Task: estimate the r2SCAN result for the He interstitial in Al3Sc (space group Pm-3m) (helium pressure of 1 bar, provided no compound is formed) (remark: not checked against measurements).
Answer: base-10 logarithm of the solid solubility of helium at 100 °C in atoms per matrix atom -48.6, base-10 logarithm of the solid solubility of helium at 400 °C in atoms per matrix atom -30.0 and base-10 logarithm of the solid solubility of helium at 800 °C in atoms per matrix atom -21.4

Q: What does r2SCAN give for the He interstitial in Cu (space group Fm-3m) (helium pressure of 1 bar, provided no compound is formed) (remark: not checked against measurements)?
A: The base-10 logarithm of the solid solubility of helium at 100 °C in atoms per matrix atom is -62.5, the base-10 logarithm of the solid solubility of helium at 400 °C in atoms per matrix atom is -37.1 and the base-10 logarithm of the solid solubility of helium at 800 °C in atoms per matrix atom is -25.4.

Q: What does PBEsol on rescaled r2SCAN geometries give for the He interstitial in TaN (space group P-6m2) (helium pressure of 1 bar, provided no compound is formed) (remark: not checked against measurements)?
A: The base-10 logarithm of the solid solubility of helium at 100 °C in atoms per matrix atom is -74.9, the base-10 logarithm of the solid solubility of helium at 400 °C in atoms per matrix atom is -44.6 and the base-10 logarithm of the solid solubility of helium at 800 °C in atoms per matrix atom is -30.6.